First-principles data

rev-vdW-DF2//r2SCAN+rVV10 predicts that the reaction HCOOH → CH2O2(CH3)* (in which the surface's Si-C bond parts, with what it took from the surface in brackets) on amorphous SiO2 with a methylated surface, used as a model of SiOCH, having 2.8 Si-CH3 and 1.4 OH per square nanometer (lateral cell area: 1.45 nm²) (remark: r2SCAN+rVV10 missed its lab check on barriers; one patch of a glass that a learned potential made; the slab may have a lower form) has an activation barrier from the adsorbed state of 3.11 eV and a transition-state energy relative to the separated reactants of 2.38 eV.